Calculated properties

Formula; Case; Functional; Remark; H binding energy relative to interstitial H 4.7 Å into a-InGaZnO4, positive if bound, E_F at the VBM of a-InGaZnO4 [eV]; Binding energy versus interstitial H 4.7 Å into amorphous InGaZnO4, positive if bound, E_F at the center of the a-InGaZnO4 band gap [eV]; Energy to release H to an interstitial site 4.7 Å into amorphous InGaZnO4, Fermi level at the CBM of amorphous InGaZnO4 [eV]
C_O with added H near the a-Al2O3/a-InGaZnO4 interface; at a depth of 1.2 Å in amorphous InGaZnO4 from interface 1; r2SCAN; "one site in one model; includes a wider rearrangement of the stack; an unsure charge correction; its depth differs with its charge; the passivant doesn't stay bonded at the defect; not checked against measurements"; -0.81; -0.81; -0.10